DFT results

According to HISS, H_i near the o-Hf0.5Zr0.5O2(100)/a-SiO2 interface (2.7 Å deep in the amorphous SiO2 measured from interface #2, number of bonds: 1 to O for charge +1 e, 1 to Si and 1 to Zr for charge -1 e) (remark: one site in one model; its depth differs with its charge; the same calculation in HSE06 missed its lab check) has a U_eff (q = 0) of -4.37 eV.
At the DFT-r2SCAN level, cleavage on the (100) plane of ZrC in Fm-3m (cut between atomic planes 2.36 Å apart, with Zr and C outermost on both sides) shows a rigid decohesion energy at an opening of 0.15 Å of 0.139 J/m2, a rigid decohesion energy at an opening of 0.3 Å of 0.454 J/m2, a rigid decohesion energy at an opening of 0.45 Å of 0.841 J/m2, a rigid decohesion energy at an opening of 0.49 Å of 0.948 J/m2, a rigid decohesion energy at an opening of 0.6 Å of 1.239 J/m2 and a rigid decohesion energy at an opening of 0.8 Å of 1.734 J/m2.
At the HSE06-D3(BJ)//r²SCAN+rVV10 with a CCSD(T) cluster correction level, the etch step (*N)3Si(NH2) + H2O(g) → (*N)3Si(OH) + NH3(g) (H2O replacing NH2) on β-Si3N4(10-10) with a mixed termination of 4.5 NH2 nm⁻² and 4.5 NH nm⁻² (periodic slab with a lateral area of 1.32 nm²) (remark: r2SCAN+rVV10 missed its lab check on barriers) shows an activation barrier relative to the adsorbed reactants of 1.40 eV, a transition state energy E_TS referenced to the free reactants of 0.86 eV and an activation energy of the reverse reaction starting from the adsorbed products of 1.88 eV.
At the LAK on r²SCAN geometries level, an O atom (bonded to 2 In and 2 Zn; 2.90 Å from the defect) at an O vacancy (charge 0; the missing O was bonded to 2 In and 2 Zn; nearest metals In at 2.0 Å, Zn at 2.0 Å, Zn at 2.1 Å, In at 2.4 Å and Zn at 3.4 Å) in amorphous In-Zn oxide (In:Zn = 1:2) (remark: such values missed their lab check; a learned potential made the glass; it may ionize in a larger cell) shows an oxygen-17 quadrupolar coupling C_Q of 3.31 MHz.
According to ωB97M-V/SMD//B3LYP-D4, the aqueous cleavage of the Si-N bond of Si(NH2)2F-NHSiH3 (a cluster model of silicon nitride) by HF (4 further explicit waters, etchant at 1 mol/L, associative path) (remark: this method missed its lab check; in ωB97M-V/SMD it lies below a neighboring minimum, so is no barrier from that side) has a Gibbs free energy of the fourth transition state (H transfer) relative to the separated reactants at 25 °C of -42.8 kJ mol⁻¹.
According to harmonic transition-state theory on rev-vdW-DF2, CH3OH(ads) → CH2OH(ads) + H(ads) on the Pt(111) surface (remark: this method missed its lab check on barriers) has a decadic logarithm of the forward rate coefficient in s⁻¹ at 200 °C of 7.4, a decadic logarithm of the forward rate coefficient in s⁻¹ at 300 °C of 8.4, a decadic logarithm of the forward rate coefficient in s⁻¹ at 400 °C of 9.0, a base-10 logarithm of the per-site reverse rate constant in s⁻¹ at 300 °C and unit coverages of 5.2 and a log10 of the fraction of gas-phase collisions with the surface that lead to reaction at 300 °C of -3.0.
According to transition-state theory on HSE06-D3(BJ)//r²SCAN+rVV10, the reaction N-H* + Ru(acac)3 → N-Ru(acac)2* + Hacac (Ru(acac)3 = tris(acetylacetonato)ruthenium) on AlN(0001) with 75% of the surface Al atoms bearing NH2 and 25% bearing NH3 (surface cell area 1.00 nm², p = 10 Pa) (remark: r2SCAN+rVV10 missed its lab check on sticking probabilities; a higher saddle may lie on the way; crowded by its periodic images; the polar slab has an unscreened field) has an Arrhenius E_a of the reaction from the adsorbed state at 250 °C of 1.39 eV, a log10 of the rate constant from the adsorbed state in s⁻¹ at 250 °C of -1.4, a decadic logarithm of the reverse reaction rate constant, k in s⁻¹, at 250 °C of 11.0 and a log10 of the reactive sticking coefficient at 250 °C of -13.8.
According to RPBE//r²SCAN+rVV10, the ligand transfer F* + BCl3 → Cl* + BFCl2, which hands Cl to a top Hf atom (originally bonded to 5 F and 1 O) on a-HfO2 surface, F surface density 6.7 nm⁻² (lateral cell area of 1.19 nm²) (remark: r2SCAN+rVV10 missed its lab check on barriers; a higher saddle may lie on the way; a lower path may exist; much of the barrier may be the way back from a partly reacted state; one patch of a glass that a learned potential made; the barrier may be largely the molecule's release from another site; the surface is metastable, as it has a lower form) has an activation barrier relative to the adsorbed state of 0.57 eV, an apparent activation barrier relative to the separated reactants of 0.53 eV and an activation energy of the reverse reaction, measured from the adsorbed products of 0.60 eV.
At the HSE06 on r²SCAN geometries level, an O atom (bonded to 1 In, 1 Ga and 1 Zn; 2.69 Å from the defect) at interstitial H (charge +1; as a hydroxyl; nearest metals Ga at 2.5 Å, Zn at 2.6 Å, Zn at 2.7 Å, In at 2.7 Å and Zn at 3.1 Å) in amorphous InGaZnO4 (a-InGaZnO4) (remark: such values missed their lab check; a learned potential made the glass) shows an oxygen-17 quadrupolar coupling C_Q of 5.37 MHz.
According to scalar-relativistic r²SCAN, a single gas-phase pair of neutral Sc and Sn atoms (spin treatment: unrestricted, state: lowest found) has an expectation value of S² at a separation of 1.2 Å of 0.76, an expectation value of S² at a separation of 1.3 Å of 0.77, an expectation value of S² at a separation of 1.4 Å of 0.77, an expectation value of S² at a separation of 1.5 Å of 0.75, an expectation value of S² at a separation of 1.6 Å of 0.75 and an expectation value of S² at a separation of 1.8 Å of 0.76.
At the optB88-vdW//rev-vdW-DF2 level, surface-bound Ru(CH3C(CH2)CC(CH2)CH3) on ruthenium (10-11) (remark: the same calculation in rev-vdW-DF2 missed its lab check) shows an E_form (ref. Ru(s), CH4(g), H2(g)) of 5.20 eV.
According to DFT-PBEsol, an isolated Mo atom adsorbed on the clean α-MoO3(010) surface (adsorbed without reacting with the surface) (remark: the same calculation in r2SCAN+rVV10 missed its lab check) has a binding energy relative to the free atom (positive = bound) of 5.84 eV.
According to DFT-PBEsol, the aluminum–vacancy pair (Vac_Cu–Al_Cu) in Cu in Fm-3m (in the lowest-lying minimum on its diffusion path) (remark: a rival form or path lies close; this method missed its lab check) has a defect relaxation volume of -1.5 Å3.
According to DFT-r2SCAN, Gd-doped monoclinic ZrO2 (P21/c) with Gd on 6.25% of cation sites and charge-compensating vacancies on 1.56% of O sites (ε_xx = ε_yy = -1% referred to the polar phase's (001) plane, this phase's own lowest-energy orientation, one SQS realization, Zr30Gd2O63) (remark: not checked against measurements) has a short lattice constant of the pseudocubic cell of 5.048 Å, an intermediate edge length of the pseudocubic cell of 5.239 Å and a longest pseudocubic lattice parameter of 5.395 Å.
According to CCSD(T)//PBE0-D3(BJ), the gas-phase reaction Ta(O)Et3 → Ta(O)Et2 + Et has a bond dissociation enthalpy, ΔH_298 of 309.3 kJ mol⁻¹.
According to harmonic transition-state theory on rev-vdW-DF2, Cl atom transfer from adsorbed SiClI to the Si-terminated CoSi2(111) surface, leaving SiI* (remark: this method missed its lab check on barriers) has a decadic logarithm of the forward rate coefficient in s⁻¹ at 200 °C of 5.9, a decadic logarithm of the forward rate coefficient in s⁻¹ at 300 °C of 7.1, a decadic logarithm of the forward rate coefficient in s⁻¹ at 400 °C of 7.9 and a base-10 logarithm of the per-site reverse rate constant in s⁻¹ at 300 °C and unit coverages of 7.3.
According to r²SCAN on HSE06 geometries, interstitial Re in diamond cubic Si in Fd-3m (charge -1, spin 1, about Td symmetry, nucleus: Si with 4 Si at 2.36 Å, 6.08 Å from the atom with the most spin, mean of 24 alike) (remark: sensitive to the k-mesh; the isotropic part lacks core polarization) has a ²⁹Si isotropic hyperfine coupling constant of -4.88 MHz and a silicon-29 dipolar hyperfine coupling constant (A∥ − A_iso)/2 of -0.33 MHz.
At the CCSD(T)//ωB97X-D3(BJ) level, the gas-phase EI fragmentation pathway SiH2FI + e⁻ → SiHFI + H⁺ + 2e⁻ (remark: not checked against measurements) shows a reaction threshold energy from thermochemistry at 0 K of 17.50 eV.
At the r²SCAN+rVV10 level, the reaction Ru(tmm)(CO)3 → C7H5O3Ru* + H* (by C-H scission; Ru(tmm)(CO)3 = tricarbonyl(trimethylenemethane)ruthenium) at a full inhibitor layer of (dimethylamino)trimethylsilane (bound by SiMe3(NMe2) → SiC5H14N* + ½ H2; 2.0 per nm²) on clean W(110) (lateral cell area: 1.48 nm²) shows a r‡(C–H) for the reacting atoms of 1.48 Å, a r‡(H–W) for the reacting atoms of 1.86 Å and a r‡(C–W) for the reacting atoms of 2.29 Å.
According to DFT-r2SCAN, the tetragonal (P42/nmc) phase of ZrO2 doped with Zn on 9.38% of cation sites, with 4.69% of the O sites vacant for charge compensation (no applied stress, one SQS realization with cell contents Zr29Zn3O61) (remark: not checked against measurements; the tetragonal cell is distorted, and is tetragonal only on average) has a direction-averaged optical permittivity of 4.91.
According to r²SCAN+rVV10, the etch step (*O)SiF3 + CF2(g) → SiF3-CF2-*O (CF2 inserting into the Si-O back bond; once the site has reacted with 1 HF) on amorphous SiO2 with an areal fluorine density of 4.1 atoms/nm² (at a site with one Si that starts bonded to F at 1.56, F at 1.57, F at 1.57 and O at 1.61 Å, whose 1.61 Å bond breaks, 1.45 nm² cell) (remark: one patch of a glass that a learned potential made; one site of one small amorphous model; the surface is metastable, as it has a lower form) has a product Si-C bond length (new bond) of 1.93 Å and a product O-C bond length (new bond) of 1.37 Å.
According to RPBE//rev-vdW-DF2, the elementary step CH2CCHCH* + O* → CH2CCHC* + OH* on Ir(111) has a barrier height from the separately adsorbed reactants of 1.38 eV.
At the RPBE level, an Re(0001) substrate with a pseudomorphic V coating (remark: the same calculation in r2SCAN+rVV10 missed its lab check on wetting) shows a layer 1 addition energy per atom, relative to the equilibrium bulk metal (negative: wets) of 0.06 eV, a ΔE_f (ML 2) per atom vs. unstrained bulk metal of -0.05 eV, a ΔE_f (ML 3) per atom vs. unstrained bulk metal of 0.09 eV, a Δγ for the first monolayer, bulk-metal reference of 0.15 J/m2, a monolayer binding energy per adatom, relative to atoms in vacuum, for the first ML (> 0 if bound) of 4.77 eV and a burial energy per atom of the first monolayer, below the substrate's top layer of -0.13 eV.
At the rev-vdW-DF2 level, an ordered monolayer of the phosphonic acid C12H11O3P (R-PO(OH)2 → RPO3H* + H*, R = biphenyl-4-yl, H* on a surface anion) on clean α-Al2O3(0001) surface (remark: this kind of calculation missed its lab check; at one density or more, protons moved, so the layer isn't quite the equation's product; at one density or more, includes a rearrangement of the surface) shows a surface density that minimises the energy per adsorbed molecule (2.56, 3.41 and 5.11 compared) of 2.56 molecules/nm².